Computed values

When a complex of a substitutional antimony dopant and a silicon self-interstitial (Sb_Si–Si_i) in Si (charge 0, spin 1/2, about Cs symmetry, nucleus: Si with 4 Si at 2.33 to 2.40 Å, 3.21 Å from the atom with the most spin, mean of 2 alike) is calculated with HSE06 (remark: the isotropic part lacks core polarization), the isotropic hyperfine constant a(²⁹Si) is -23.5 MHz and the A_dip(²⁹Si) (A∥ = A_iso + 2A_dip) is -1.12 MHz.